With r²SCAN+rVV10 on rescaled rev-vdW-DF2 geometries, we obtain for C in place of one Si atom 3.0 Å below the Si-terminated NiSi2(111) surface (C relaxes off the site) (remark: the same calculation in rev-vdW-DF2 missed its lab check on pure metals; a whole plane shifted sideways, so it may depend on the slab's size; reference state: a whole plane shifted sideways, so it may depend on the slab's size) an energy of segregation from the corresponding site 4.6 Å deep to this site (negative if favorable) of -0.04 eV.
With r2SCAN, we obtain for an interstitial O2 molecule in amorphous In-Ga-Zn oxide (In:Ga:Zn = 1:3:6) (charge -2, as a peroxide ion, with O bonded to Ga at 2.07 Å, Zn at 2.27 Å, and O bonded to Zn at 2.04 Å, Ga at 2.04 Å) (remark: a learned potential made the glass) a d(O–O) of 1.482 Å, a maximum harmonic wavenumber ν̃_max of the defect atoms, host held fixed of 859 cm-1 and a mean QTAIM charge of those O atoms of -0.72 e.
With RPBE + defect scattering theory, we obtain for a Re-for-Si substitution in tetragonal MoSi$_2$ (space group I4/mmm) (remark: not checked against measurements; only the initial slope, as a whole at.% may add far less; may not be converged with the cell's size; spin-orbit coupling would change it) an isotropic average of the dilute-limit defect resistivity per at.% of 99.5 μΩ cm per at.%.
With HSE06 on r²SCAN geometries, we obtain for an O atom (neighbours Ga at 1.86 Å (which has 4 O), Zn at 1.96 Å (3 O), In at 2.09 Å (5 O); 2.67 Å from the defect) at an O vacancy (charge +1; the missing O was bonded to 1 In and 2 Zn; nearest metals Zn at 1.6 Å, Zn at 1.7 Å, Zn at 2.7 Å, In at 3.0 Å and In at 3.1 Å) in non-crystalline In–Ga–Zn oxide with [In]:[Ga]:[Zn] = 1:1:4 (remark: a learned potential made the glass; it may ionize in a larger cell; this form is never the stable one in HSE06) a s-like net spin within the atom's PAW radius of 0.004 electrons and a p-orbital spin population in the atom's PAW sphere of 0.037 electrons.
With DD-PBE0 on HSE06 geometries, we obtain for a complex of a F-for-O substitution and a P-for-Si substitution in α-quartz SiO$_2$ (charge -1, spin 1/2, about C1 symmetry, nucleus: P with 3 O at 1.62 to 1.74 Å and 1 Si at 2.47 Å, part of the defect and with the most spin) (remark: this charge is never the stable one; the isotropic part lacks core polarization) a ³¹P isotropic hyperfine interaction a$_{iso}$ of 835 MHz and an anisotropic part of the ³¹P hyperfine tensor, (A∥ − a$_{iso}$)/2 of 127 MHz.
Calculations on the etch reaction LaF3(s) + en(g) → LaF3(en)(g) (en = ethylenediamine) of bulk LaF3 (space group P-3c1) with RPBE//r²SCAN+rVV10 (remark: only r2SCAN+rVV10 has a lab check's verdict) yield a ΔE$_{rxn}$ per atom removed (overall reaction) of 1.26 eV.
Calculations on Mg on In's site in wurtzite InN (space group P63mc) (charge -1, no free-carrier scattering, 1e20 defects/cm³) with r²SCAN + T-matrix and Boltzmann transport (remark: this method missed its lab check on dopants that give free carriers; the defect's scattering is probably a little low) yield an average rate of phonon scattering by defects at 0.5 THz from bond-stiffness changes alone of 0.0017 ns⁻¹, an average rate of phonon scattering by defects at 1 THz from bond-stiffness changes alone of 0.037 ns⁻¹, an average rate of phonon scattering by defects at 1.5 THz from bond-stiffness changes alone of 0.22 ns⁻¹, an average rate of phonon scattering by defects at 2 THz from bond-stiffness changes alone of 0.81 ns⁻¹, an average rate of phonon scattering by defects at 3 THz from bond-stiffness changes alone of 10 ns⁻¹ and an average rate of phonon scattering by defects at 4 THz from bond-stiffness changes alone of 6.8 ns⁻¹.
Calculations on an intermediate of the gas-phase ligand exchange ScBr3 + AlH(CH3)2 → ScHBr2 + Al(CH3)2Br (singlet, with both the old and the new bonds) with PW6B95-D3(BJ)//ωB97X-D3(BJ) (remark: not checked against measurements) yield a relative enthalpy ΔH at 298 K (isolated reactants taken as zero) of -155.1 kJ mol⁻¹.